r²SCAN predicts that Rh₁₇La₇P₁₂ in C2/m has an electrons per atom (filled shells, La 5d) of 2.2, a band centre from the Fermi level (filled shells, La 5d) of -3.13 eV, an electrons per atom (filled shells, La 4f) of 0.2, a band centre from the Fermi level (filled shells, La 4f) of -2.16 eV, an electrons per atom (filled shells, Rh 4d) of 8.3 and a band centre from the Fermi level (filled shells, Rh 4d) of -2.99 eV.
r2SCAN+U predicts that rubidium iron pyrophosphate (RbFeP₂O₇) in P2₁/c has an electrons per atom (filled shells, Rb 4p) of 6.0, a band centre from the valence band top (filled shells, Rb 4p) of -8.30 eV, an electrons per atom (filled shells, Fe 3d) of 5.6, a band centre from the valence band top (filled shells, Fe 3d) of -5.73 eV, an electrons per atom (filled shells, P 3p) of 1.1 and a band centre from the valence band top (filled shells, P 3p) of -5.24 eV.
r2SCAN+rVV10 predicts that CuLa₂CsSeS₃ in Cmcm has an electrons per atom (filled shells, Cs 5p) of 6.0, a band centre from the valence band top (filled shells, Cs 5p) of -8.12 eV, an electrons per atom (filled shells, La 5d) of 1.8, an electrons per atom (filled shells, La 4f) of 0.2, a band centre from the valence band top (filled shells, La 4f) of -1.71 eV and an electrons per atom (filled shells, Cu 3d) of 9.7.
r²SCAN gives Hf2TiPtN in P4/mmm an electrons per atom (filled shells, N 2p) of 4.1 and a band centre from the Fermi level (filled shells, N 2p) of -5.70 eV.
r²SCAN predicts that BaIrN in P42/mmc has an electrons per atom (filled shells, Ba 5p) of 6.0, a band centre from the Fermi level (filled shells, Ba 5p) of -13.08 eV, an electrons per atom (filled shells, Ir 5d) of 7.7, a band centre from the Fermi level (filled shells, Ir 5d) of -2.38 eV, an electrons per atom (filled shells, N 2p) of 4.2 and a band centre from the Fermi level (filled shells, N 2p) of -4.52 eV.
r²SCAN predicts that Sc6FeGa2 in P-62m has an electrons per atom (filled shells, Sc 3d) of 1.8, a band centre from the Fermi level (filled shells, Sc 3d) of -1.27 eV, an electrons per atom (filled shells, Fe 3d) of 6.8, a band centre from the Fermi level (filled shells, Fe 3d) of -2.22 eV, an electrons per atom (filled shells, Ga 4s) of 1.3 and a band centre from the Fermi level (filled shells, Ga 4s) of -6.21 eV.
r2SCAN+rVV10 predicts that SrMo₂O₁₁Se₂ in P1̄ has an electrons per atom (filled shells, Mo 4d) of 3.4, a band centre from the valence band top (filled shells, Mo 4d) of -4.08 eV, an electrons per atom (filled shells, Se 4p) of 2.1, a band centre from the valence band top (filled shells, Se 4p) of -4.70 eV, an electrons per atom (filled shells, O 2p) of 4.8 and a band centre from the valence band top (filled shells, O 2p) of -2.53 eV.
r²SCAN gives Mg4Pd15Cu in P4/mmm an electrons per atom (filled shells, Pd 4d) of 9.4, a band centre from the Fermi level (filled shells, Pd 4d) of -2.59 eV, an electrons per atom (filled shells, Cu 3d) of 9.8 and a band centre from the Fermi level (filled shells, Cu 3d) of -2.17 eV.
r2SCAN+rVV10 predicts that ULa₂Se₅ in Pnma has an electrons per atom (filled shells, La 5d) of 1.8, an electrons per atom (filled shells, La 4f) of 0.2, a band centre from the valence band top (filled shells, La 4f) of -2.10 eV, an electrons per atom (filled shells, U 6d) of 2.4, an electrons per atom (filled shells, U 5f) of 2.9 and a band centre from the valence band top (filled shells, U 5f) of -0.89 eV.
r²SCAN gives Zn₂Rh₄CoTi in P4/mmm an electrons per atom (filled shells, Ti 3d) of 2.8, a band centre from the Fermi level (filled shells, Ti 3d) of -2.71 eV, an electrons per atom (filled shells, Co 3d) of 7.4, a band centre from the Fermi level (filled shells, Co 3d) of -3.56 eV, an electrons per atom (filled shells, Rh 4d) of 8.5 and a band centre from the Fermi level (filled shells, Rh 4d) of -2.69 eV.
r²SCAN predicts that Sc4NiAu2Zn in R-3m has an electrons per atom (filled shells, Sc 3d) of 2.0, a band centre from the Fermi level (filled shells, Sc 3d) of -2.16 eV, an electrons per atom (filled shells, Ni 3d) of 8.9, a band centre from the Fermi level (filled shells, Ni 3d) of -1.88 eV, an electrons per atom (filled shells, Au 5d) of 9.5 and a band centre from the Fermi level (filled shells, Au 5d) of -5.40 eV.
r2SCAN+rVV10 predicts that HfURb₂S₆ in R3̄m has an electrons per atom (filled shells, S 3p) of 4.5 and a band centre from the valence band top (filled shells, S 3p) of -2.27 eV.